According to HSE06, Hf₆Re₂WPt₃ [Cmmm, #65] has a cell volume per atom of 17.9 Å3/atom.
According to MS-B86bl, the (100) BaNi₃P₂ surface [C2/m, #12] (6.6 Å thick film) (remark: doubtful: it includes the strain energy of another functional's geometry) has a surface formation energy of 0.90 J m-2.
According to LDA, ordered Mg₀.₆₂₅Zn₀.₃₇₅O [Pm, #6] (remark: doubtful: it includes the strain energy of another functional's geometry) has an energy of mixing ΔE_mix (reference states: ZnO and MgO, both in space group R3m) of -7.686 meV atom⁻¹.
According to PET-MAD-S 1.6 (machine-learned potential), V_Nb⁰ (site 6 of 6) in Nb₁₄RuPt [Cmmm, #65] (32-atom supercell, elemental reference states) has a ΔE_f of 2.62 eV.